Simulation summary

Compound  Space group  System  Functional  Result
Sc6Co4NiPd  I4/mmm, no. 139  -  DFT-PBEsol  volume 15.1 Å3/atom
ScW2Al4  I4/mmm  -  DFT-r2SCAN  bulk resistivity at room temperature 18.4 μΩ-cm
In4PAsSb2  R3m, no. 160  under 1 GPa pressure  DFT-r2SCAN  lowest zone-center optical phonon frequency (negative if imaginary) 28.89 1/cm
KSrP  F-43m  -  DFT-r2SCAN  formation energy per atom -0.83 eV per atom